Within PBEsol, the band of the bend of CH bonded to two C and Hf (the 6th highest in wavenumber of 6 such; 6 modes per cell) at the reacting site after the step O-H* + HfCp2Me2 → O-Hf(C5H5)2Me* + CH4 on hydroxylated α-cristobalite SiO2(101) (single silanols, 4.9 OH/nm²) (1.6 nm² supercell) (remark: not checked against measurements; the product may have lower forms; rough, from few k-points) is found to have a sum of the two in-plane components of the infrared intensity per cell of 280 km/mol.
The band of the torsion of CH3 bonded to C (2 modes per cell) at the reacting site after the step Si-H* + Mo(NtBu)2(NMe2)2 → Si-Mo(NtBu)2(NMe2)* + HNMe2 on Si(100)-(2×1), with one H on each dimer atom (1.2 nm² cell) was studied in r²SCAN+rVV10 (remark: not checked against measurements; the product may have lower forms), where its IR intensity per cell from the dynamic dipole normal to the surface equals 0.1 km/mol.
Within PBEsol, the band of the Hf-O stretch of O bonded to Ga and Hf (mixed with the Ga-O stretch of O bonded to Ga and Hf; one mode per cell) at the reacting site after the step O-H* + HfCl4 → O-HfCl3* + HCl on a-InGaZnO4 (6.9 OH/nm²) (1.2 nm² supercell) (remark: not checked against measurements; one small patch, and a learned potential made the glass; the product may have lower forms) is found to have an IR intensity per cell from the dynamic dipole normal to the surface of 39 km/mol.
Within PBEsol, the band of the bend of NH bonded to two Si (the higher in wavenumber of 2 such; one mode per cell) at the reacting site before the step N-MoF5* + NH3 → N-MoF4(NH2)* + HF (earlier: MoF6 binds at N-H and loses F as HF; one surface proton had also moved) on β-Si3N4(0001) with NH2 and NH coverages of 6.0 and 6.0 nm⁻² (1.5 nm² supercell) (remark: not checked against measurements; rough, from few k-points) is found to have a sum of the two in-plane components of the infrared intensity per cell of 200 km/mol.